compound  symmetry  method  remark  result
AlNbO4  Pnc2, no. 30  PET-OMAD-S (machine-learned potential)  -  shear modulus (Hill average) 77.84 GPa; Young's modulus (Hill average) 206.4 GPa; Poisson's ratio (Hill average) 0.326; longitudinal speed of sound in a polycrystal 7.719 km/s; transverse speed of sound in a polycrystal 3.926 km/s; elastic Debye temperature 606.5 K
Na2H2ClF3  Pm  PBEsol  -  shear modulus (Hill average) 7.31 GPa; Young's modulus (Hill average) 18.76 GPa; highest zone-centre vibration of the computed cell 2054 cm⁻¹; energy of mixing from NaHF2 and NaHCl2 in the Pnnm structure 27.48 meV/atom; Poisson's ratio (Hill average) 0.283; longitudinal speed of sound in a polycrystal 3.464 km/s
AgHg2InSe4  I-42m, no. 121  PET-OMAD-S (machine-learned potential)  -  shear modulus (Hill average) 14.52 GPa; Young's modulus (Hill average) 39.81 GPa; elastic constant C11 62.49 GPa; elastic constant C12 46.58 GPa; elastic constant C13 45.77 GPa; elastic constant C33 60.65 GPa
AlGaInN3  P3m1, no. 156  PBEsol  -  shear modulus (Hill average) 81.88 GPa; Young's modulus (Hill average) 211.5 GPa; elastic constant C11 295.6 GPa; elastic constant C12 105.1 GPa; elastic constant C13 89.40 GPa
LuMo5  P4/mmm  PET-OMat-S (machine-learned potential)  -  shear modulus (Hill average) 73.15 GPa; Young's modulus (Hill average) 192.5 GPa; elastic constant C11 308.8 GPa; elastic constant C12 124.1 GPa; elastic constant C13 108.5 GPa; elastic constant C33 272.3 GPa
Zr2Pt2GaAs  I-42d  PET-OMat-S (machine-learned potential)  -  shear modulus (Hill average) 56.79 GPa; Young's modulus (Hill average) 150.0 GPa; elastic constant C11 200.4 GPa; elastic constant C12 111.7 GPa; elastic constant C13 109.1 GPa; elastic constant C33 195.6 GPa
Ba2MgF6  I4/mmm  PBEsol+D3  -  shear modulus (Hill average) 39.24 GPa; Young's modulus (Hill average) 99.19 GPa; elastic constant C11 143.3 GPa; elastic constant C12 35.75 GPa; elastic constant C13 47.92 GPa
K2NaP  F-43m, no. 216  PET-OMat-S (machine-learned potential)  -  shear modulus (Hill average) 2.43 GPa; Young's modulus (Hill average) 6.97 GPa; elastic constant C11 25.46 GPa; elastic constant C12 13.70 GPa; elastic constant C44 1.21 GPa; Poisson's ratio (Hill average) 0.434
GaSc4N5  I4/m  SevenNet-l3i5 (machine-learned potential)  -  shear modulus (Hill average) 121.5 GPa; Young's modulus (Hill average) 304.3 GPa; elastic constant C11 348.9 GPa; elastic constant C12 133.9 GPa; elastic constant C13 130.0 GPa; elastic constant C33 355.9 GPa
AlFe2Ga3  C2, no. 5  PBEsol  doubtful  shear modulus (Hill average) 81.93 GPa; Young's modulus (Hill average) 204.4 GPa; highest zone-centre vibration of the computed cell 394.5 cm⁻¹; Poisson's ratio (Hill average) 0.247; longitudinal speed of sound in a polycrystal 5.667 km/s; transverse speed of sound in a polycrystal 3.284 km/s
Ag8HfMg2Ti  Immm, no. 71  PET-OMAD-S (machine-learned potential)  -  shear modulus (Hill average) 33.63 GPa; Young's modulus (Hill average) 91.18 GPa; highest zone-centre vibration of the computed cell 246.4 cm⁻¹; energy of mixing from MgTiAg4 and MgHfAg4 in the Cmmm structure 0.601 meV/atom; Poisson's ratio (Hill average) 0.356; longitudinal speed of sound in a polycrystal 4.043 km/s
Ba3Mg3AsN2H3  R3  PBEsol  -  shear modulus (Hill average) 26.11 GPa; Young's modulus (Hill average) 65.37 GPa; elastic constant C11 92.94 GPa; elastic constant C12 36.07 GPa; elastic constant C13 29.44 GPa